Crystal  Space group  System  Theory  Calculated energy gap [eV]  lab value
LiPSe2  Cc, no. 9  -  r²SCAN  1.12  -
ZrTe2  P-3m1, no. 164  freestanding sheet, 2 layers thick  WC  0.00  -
SnTiSe4  Imma, no. 74  (110) facet, 7.8 Å thin film  GGA-PBE  0.28  -
Ti2TaSe6  C2/m, no. 12  freestanding sheet, 1-layer slab  rev-vdW-DF2  0.00  -
Ta3Ge4Si2  C222, no. 21  (001) facet, 6.7 Å thin film  r²SCAN  0.00  -
SnCs4GeCl12  R-3m, no. 166  -  HSE06@PBE  3.70  -
NaCl-type TlBr  -  (001) facet, 16.9 Å thin film  PBE0@PBE  3.96  bulk TlBr (cubic, Pm-3m): band gap = 2.68 eV (298 K)
Al3YN4  C2/m, no. 12  (100) facet, 19.8 Å thin film  HSE06@PBE  2.21  -